{"formula": "in-plane Ru diffusion at the Rh(111)/TiN(111) coincidence interface (N-terminated TiN)", "case": "16:13 lattice match, 13.9° rotation, strains of -0.4% and -0.4% in TiN", "xc": "r2SCAN", "remark": "this method missed its lab check; an idealized interface", "migration energy of the Ru–vacancy pair on Rh sites along [-101] [eV]": 1.98, "migration energy of the Ru–vacancy pair on Rh sites along [1-21] [eV]": 1.98}
{"formula": "intragranular diffusion of Ru in bulk Rh", "xc": "PBEsol", "remark": "the same calculation in r2SCAN missed its lab check; not relaxed in its magnetic state", "energy barrier for migration of the pair formed by Ru on a Rh site and a Rh vacancy [eV]": 2.41}